Formula & Symmetry & Case & Method & Remark & Result \\
\hline
orthorhombic Ni$_{3}$Zr$_{2}$Si$_{4}$ & Cmce & r2SCAN-relaxed structure, a < c < b & r2SCAN + Boltzmann transport with a constant relaxation time & this method missed its lab check on Hall coefficients for a constant mean free path; a component's sign depends on the scattering that is assumed; so anisotropic that a polycrystal's value can lie far from the mean & ordinary Hall coefficient R$_{0}$ at 295 K in a weak field parallel to a (negative for electron-like carriers) 15.3 ×10⁻¹⁰ m³/C; ordinary R$_{H}$ at 295 K (H ∥ b, low-field limit, negative if electron-like) 3.25 ×10⁻¹⁰ m³/C; ordinary Hall resistivity per unit field ρ$_{H}$/B at 295 K for weak B along c (negative for electron-like conduction) 1.14 ×10⁻¹⁰ m³/C; direction-averaged ordinary low-field Hall coefficient R$_{H}$ at 295 K (negative for electrons) 6.57 ×10⁻¹⁰ m³/C \\
monoclinic HfO2 & P21/c & Pb on Hf's site, charge 0 & r2SCAN meta-GGA & - & net Bader charge of one hafnium atom located 3.6 Å from the centre of the defect 2.65 e; net Bader charge of one oxygen atom located 3.6 Å from the centre of the defect -1.29 e \\
the gas-phase reaction In(OtBu) → In + OtBu & - & - & a collision-limit estimate on ωB97M(2)//PBE0-D3(BJ) & not checked against measurements; spin-orbit coupling is treated only roughly & log10(k∞,max/s⁻¹) at 200 °C -22.4; log10(k∞,max/s⁻¹) at 300 °C -15.7; log10(k∞,max/s⁻¹) at 400 °C -10.9 \\
gaseous HfMe(NMe2)2 & - & name: bis(dimethylamido)(methyl)hafnium & ωB97M-V//ωB97X-D3(BJ) & - & Hf 5d component of the MO hosting the attached electron after geometry relaxation of the anion 48 %; Hf 6s component of the MO hosting the attached electron after geometry relaxation of the anion 34 %; contribution from outside the free atoms' occupied shells to the extra electron's orbital in the optimised anion 10 %; root-mean-square orbital radius r$_{rms}$ of the excess electron (relaxed anion) 2.5 Å \\